DFT results

We ran r²SCAN on r²SCAN+rVV10 geometries on a Cl atom (in Cl3Hf; bonded to Hf, and to Mo of the surface) of reacted HfCl4 (split into Cl3Hf (on Mo and O) and Cl (on Mo)) on Mo(110) with one threefold-site O atom per two top-layer Mo atoms (2×1 periodicity) (coverage 0.89 per nm²) (remark: other products may be lower) and found that its ground-state partial charge on Cl from Bader analysis is -0.62 e, its atoms-in-molecules (AIM) charge on Cl with the core vacancy present and its charge counted is -0.03 e and its adsorbate's uptake of Bader electrons in response to core ionisation (overstates the charge transfer) is 0.53.
We ran r²SCAN+rVV10 on rescaled PBEsol geometries on the (2 1 -1) surface of WSi2 (C11b structure, unreconstructed, vicinal to (110), lowest-energy edge termination in PBEsol at midway chemical potentials, whose least coordinated atom is Si with 5 neighbours, stoichiometric) (remark: not checked against measurements) and found that its surface formation energy is 2.75 J/m².
When an In atom (bonded to 6 O; 3.63 Å from the defect) at an O vacancy (charge 0; the missing O was bonded to 3 In; nearest metals In at 1.8 Å, In at 2.3 Å, In at 2.3 Å, In at 3.1 Å and In at 3.6 Å) in amorphous phase of In-Ga-Zn-O with 10:1:1 cation stoichiometry is calculated with r²SCAN (remark: such values missed their lab check, which had only other elements; a learned potential made the glass; it may ionize in a larger cell), the ¹¹⁵In quadrupolar coupling constant C_Q is -228 MHz and the asymmetry η$_{Q}$ of the quadrupole coupling tensor is 0.62.
When an In atom (bonded to 5 O at 2.05 to 2.20 Å) in amorphous phase of In-Ga-Zn-O with 1:1:2 cation stoichiometry (defect-free, quenched sample 5) is calculated with r²SCAN (remark: such values missed their lab check, which had only other elements; a learned potential made the glass), the ¹¹⁵In quadrupolar coupling constant C_Q is 390 MHz and the asymmetry η$_{Q}$ of the quadrupole coupling tensor is 0.23.
When Sb at the Mg position (SbMg) in periclase (magnesium oxide) (charge +3, no free-carrier scattering) is calculated with HSE06 (partly with r²SCAN force constants) + T-matrix and Boltzmann transport (remark: the same calculation in r2SCAN missed its lab check on dopants that give free carriers; the defect's scattering is probably a little low), the concentration of defects at which the phonon thermal conductivity at 300 K falls by 10% is 1.9e+19 cm^-3 and the concentration of defects at which the phonon thermal conductivity at 300 K falls by 50% is 2.5e+20 cm^-3.
We ran r²SCAN+rVV10 on MeSH adsorbed on diamond(100)-(2×1), with one H on each dimer atom (coverage 0.99 per nm², intact) and found that its shortest nonbonded H···H distance between adsorbate and surface is 2.26 Å, its largest-magnitude change in C-H bond length on adsorption (signed) is 0.002 Å, its largest-magnitude change in S-H bond length on adsorption (signed) is 0.002 Å and its largest-magnitude change in S-C bond length on adsorption (signed) is 0.001 Å.
We ran r²SCAN on As at the O position (AsO) in monoclinic gallium oxide (on the O site with 3 Ga neighbours at a mean 1.87 Å, net spin 0 μB at charge +1 and 1 μB at charge 0, in a metastable form at charge 0) (remark: one charge is never the lowest (negative U); from an extrapolated curve; such values missed their lab check) and found that its structural relaxation energy of the q = 0 state from the atomic positions of the q = +1 state is 1.44 eV and its S (q = 0, from the q = +1 geometry) is 41.
We ran HSE06 on r²SCAN geometries on a Ga atom (bonded to 5 O; to 6 O without the defect; 2.19 Å from the defect) at an O vacancy (charge +2; the missing O was bonded to 1 In and 2 Ga; nearest metals In at 2.1 Å, Ga at 2.2 Å, Ga at 2.3 Å, Ga at 2.7 Å and Ga at 3.2 Å) in non-crystalline In-Ga oxide of metal composition In:Ga = 1:1 (remark: such values missed their lab check; a learned potential made the glass; includes a lasting rearrangement of the glass) and found that its ⁷¹Ga quadrupole coupling C_Q (eQV_zz/h) is 20.6 MHz.
We ran HSE06 on r²SCAN geometries on a Ga atom (bonded to 4 O; 3.15 Å from the defect) at an O vacancy holding two H (charge +2; as one H on metal and a hydroxyl; the missing O was bonded to 3 In; nearest metals In at 2.1 Å, In at 2.5 Å, Zn at 2.8 Å, In at 2.9 Å and Zn at 3.4 Å) in amorphous In-Ga-Zn oxide (In:Ga:Zn = 4:2:3) (remark: such values missed their lab check; a learned potential made the glass) and found that its ⁷¹Ga quadrupole coupling C_Q (eQV_zz/h) is -14.6 MHz.
We ran r²SCAN on an O atom (bonded to 1 In, 1 Ga and 2 Zn; 2.52 Å from the defect) at interstitial H (charge -1; as a hydroxyl; nearest metals Ga at 2.3 Å, Ga at 2.4 Å, Zn at 2.6 Å, Zn at 2.6 Å and Zn at 2.6 Å) in amorphous In-Ga-Zn oxide (In:Ga:Zn = 2:1:1) (remark: such values missed their lab check; a learned potential made the glass; it may ionize in a larger cell; metals trap two of the electrons, and in HSE06 such forms are almost never as stable as charge +1) and found that its ¹⁷O QCC (C_Q) is 2.48 MHz and its asymmetry η$_{Q}$ of the quadrupole coupling tensor is 0.78.
When an O vacancy in amorphous In-Ga oxide (In:Ga = 1:5) (180-atom sample no. 1) is calculated with DD-PBE0 + transition-state theory with r²SCAN prefactors (remark: a learned potential made the glass; not checked against measurements), the diffusion activation energy of the defect (charge state +2, 100–400 °C) is 1.62 eV and the Arrhenius pre-exponential of the diffusivity as log10(D$_{0}$ in cm²/s), q = +2, T = 100–400 °C is -1.7.
We ran detailed balance with unit sticking on rev-vdW-DF2 on adsorbed CH$_{3}$NCH$_{2}$ on the Ni-terminated (100) surface of δ-Ni$_{2}$Si (axis convention b < a < c) (remark: this method missed its lab check on binding energies) and found that its log10(k$_{des}$/s⁻¹) at 200 °C is 1.5, its log10(k$_{des}$/s⁻¹) at 300 °C is 4.1 and its log10(k$_{des}$/s⁻¹) at 400 °C is 5.8.
When the etch step *WBr2 + *Br → WBr3(g) (the W is an adatom, and takes Br from the terrace) on W(110) with 0.9 Br per nm² on its terrace (1.13 nm² cell) is calculated with rev-vdW-DF2//r²SCAN+rVV10 (remark: not checked against measurements), the energy of reaction to the adsorbed products, desorption energy not included is 1.06 eV.
We ran PBE0-D3(BJ)//ωB97X-D3(BJ) on the gas-phase ion-pair formation e⁻ + ZnMe(dmae) → Zn(dmae)⁺ + CH3⁻ + e⁻ (dmae: 2-dimethylaminoethoxo) (remark: not checked against measurements) and found that its thermodynamic threshold energy at 0 K is 9.76 eV.
We ran r²SCAN on Re at the Si position (ReSi) in 4H-silicon carbide [#186] (on the hexagonal site of Si, net spin 1 μB at charge 0 and 0 μB at charge -1) (remark: such values missed their lab check) and found that its structural relaxation energy of the q = 0 state from the atomic positions of the q = -1 state is 0.22 eV, its S (q = 0, from the q = -1 geometry) is 4.1, its effective phonon energy ħΩ in charge state 0, along the 0/-1 configuration coordinate is 39 meV, its structural relaxation energy of the q = -1 state from the atomic positions of the q = 0 state is 0.20 eV, its S (q = -1, from the q = 0 geometry) is 3.8 and its effective phonon energy ħΩ in charge state -1, along the 0/-1 configuration coordinate is 37 meV.
We ran r²SCAN+rVV10 with HSE06 band edges + a hydrogenic model with r²SCAN's band mass on an interstitial Al atom (Al$_{\mathrm{i}}$) in tungstenite (tungsten disulfide) [#194] (remark: a lower state may be missing) and found that its (0/+) CTL above the VBM is 1.50 eV and its (0/+) CTL below the CBM is 0.08 eV.